DFT results

formula	space group	theory	remark	mean nearest-neighbour distance [angstrom]	unit cell dimension a [angstrom]	b [angstrom]	c [angstrom]	lattice parameter β (conventional cell) [degrees]	average Mo-site bond length (6 nearest neighbors) [angstrom]
ZrW2MoC4	C2/m	r²SCAN	doubtful: the cells may differ in a second way, such as a distortion that only some of them made, so their differences needn't come from the stated change	2.150	10.39	3.115	5.521	99.37	2.235